First-principles data

Task: estimate the HSE06 hybrid DFT result for a thin (11-20)-oriented layer of Ir-Rh-Ni-Al compound IrRhNi2Al4 (t_film ≈ 8 Å, surface ∥ parent {110}_cubic, outermost Al → Co).
Answer: calculated band gap Eg 0.00 eV

Task: estimate the r2SCAN meta-GGA result for the (100) surface of TlAuI6 [C2/m] (7.2 Å film).
Answer: mean distance to the closest neighbouring atom 2.781 Å, distance between the top and bottom atomic planes of the slab 5.270 Å and separation of the closest pair of atoms 2.582 Å

Task: estimate the r2SCAN+SOC result for the (0001) surface of Ta2W5 [R-3m] (19.3 Å film).
Answer: E_vac − EF 4.24 eV

Q: What does HSEsol give for a Co-on-Al substitution in CsCl-type AlPd (1 out of 16)?
A: The D(E) averaged from about 0.4 eV below to about 0.4 eV above EF is 0.266 states/eV per atom, the spin polarisation in the vicinity of the Fermi level is -0.50 % and the largest on-site spin moment is 2.104 μB.

Q: What does v2-sregTM give for a neutral In-site vacancy in a sheet of InSiS3 (30-site supercell) (remark: doubtful)?
A: The E_vac − EF is 5.56 eV.

Q: What does TASK give for the Ti-Ta-Nb-Ru compound TiTaNbRu3 [P4mm]?
A: The D(E) averaged from about 0.2 eV below to about 0.2 eV above EF is 0.705 states/eV per atom.

Q: What does TM give for a Fe-on-In substitution in indium phosphide (InP) (1 out of 16) (remark: doubtful: it includes the strain energy of another functional's geometry)?
A: The ΔE_sub is 1.59 eV.

Q: What does r2SCAN-L give for hafnium zirconium tantalum nitride (Hf3Zr2TaN6) [P3m1]?
A: The D(E) averaged from about 0.4 eV below to about 0.4 eV above EF is 0.283 states/eV per atom.

Task: estimate the r2SCAN meta-GGA result for a neutral Rb-site vacancy in rubidium potassium platinum telluride (RbKPtTe2) [Imm2] (40-site supercell) (remark: doubtful).
Answer: total spin moment per cell 0.354 μB and largest on-site spin moment 0.057 μB

Task: estimate the r2SCAN+SOC result for Ni2YbB2C [I4/mmm].
Answer: D(E) averaged from about 0.4 eV below to about 0.4 eV above EF 1.572 states/eV per atom

Q: What does r2SCAN meta-GGA give for a Na-on-In substitution in chalcopyrite InCuS2 [I-42d] (1 out of 10) (remark: doubtful: the moment doesn't fit the electron count, so bands are partly filled on this k-mesh)?
A: The total spin moment per cell is 1.057 μB and the largest on-site spin moment is 0.067 μB.

Q: What does MACE-MPA-0 (machine-learned potential) give for a neutral Mn-on-Rb antisite in Rb2Mn3Se4 [Ibam] (36-atom cell, from the pure elements) (remark: not the ground state)?
A: The ΔEf is 3.40 eV.

Task: estimate the r2SCAN+rVV10 result for ScTeS2 [P21/m] (remark: doubtful: it includes the strain energy of another functional's geometry).
Answer: enthalpy of mixing ΔH_mix from the Cmcm end members ScTe3 and ScS3 -85.06 meV/atom

Q: What does r2SCAN meta-GGA give for the (11-20) facet of strontium yttrium sulfide (SrY2S3) [P-3m1] (film 5.9 angstroms in thickness)?
A: The E_vac − EF is 2.27 eV.

Task: estimate the v2-sregTM result for the (100) facet of Ca-Ir-Ni compound Ca2Ir2Ni [Immm] (film 8.7 angstroms in thickness).
Answer: calculated band gap Eg 0.00 eV

Task: estimate the DFT (PBEsol) result for calcium palladium aluminum silicide (CaPdAlSi2) [I-4m2].
Answer: volume per atom 17.2 Å3/atom